Simulation summary

compound & system & theory & remark & isotropic ¹³⁷Ba hyperfine coupling a [MHz] & anisotropic ¹³⁷Ba hyperfine parameter b (A∥ = a + 2b) [MHz] \\
\hline
monoclinic HfO2 & complex of a carbon-on-oxygen substitution and a barium-on-hafnium substitution, charge +1, spin 1/2, on the O site with 3 Hf at a mean 2.08 Å, about C1 symmetry, nucleus: Ba with 8 O at 2.37 to 3.33 Å, part of the defect, 3.08 Å from the atom with the most spin & PBEsol on HSE06 geometries & this charge is never the stable one; the isotropic part lacks core polarization & 13.0 & 6.17 \\